We ran r2SCAN+rVV10 on cluster of 6 Bi atoms on Pt(111) (lowest-energy structure lying parallel to the surface) and found that its closest Bi···Bi contact within the cluster is 3.22 Å, its nearest-neighbour distance to surface Pt is 2.62 Å, its net Bader charge of the cluster is 3.12 e, its net Hirshfeld spin moment of the cluster is 0.0 Bohr magnetons and its cluster adhesion energy referenced to the unrelaxed gas-phase cluster in its supported shape (positive means bound) is 18.02 eV.
When Bi_6 cluster on monolayer WS2 (lowest-energy 3D or upright configuration) is calculated with r2SCAN+rVV10, the closest Bi···Bi contact within the cluster is 3.01 Å, the nearest-neighbour distance to surface S is 3.67 Å, the net Bader charge of the cluster is 0.22 e, the net Hirshfeld spin moment of the cluster is 0.0 Bohr magnetons and the cluster adhesion energy referenced to the unrelaxed gas-phase cluster in its supported shape (positive means bound) is 0.98 eV.
We ran r2SCAN+rVV10 on Bi_4 cluster on hydroxylated α-Al2O3(0001) with 15.3 bridging OH groups per nm² (lowest-energy 3D or upright configuration) and found that its closest Bi···Bi contact within the cluster is 2.98 Å, its nearest-neighbour distance to surface H is 2.85 Å, its net Bader charge of the cluster is 0.09 e, its net Hirshfeld spin moment of the cluster is 0.0 Bohr magnetons and its cluster adhesion energy referenced to the unrelaxed gas-phase cluster in its supported shape (positive means bound) is 0.78 eV.
We ran r2SCAN+rVV10 on Bi_2 adsorbed on pristine rutile TiO2(110) (lowest-energy 3D or upright configuration) (remark: depends on the slab's thickness) and found that its closest Bi···Bi contact within the cluster is 2.64 Å, its nearest-neighbour distance to surface Ti is 3.24 Å, its net Bader charge of the cluster is 0.13 e, its net Hirshfeld spin moment of the cluster is 0.0 Bohr magnetons and its cluster adhesion energy referenced to the unrelaxed gas-phase cluster in its supported shape (positive means bound) is 0.50 eV.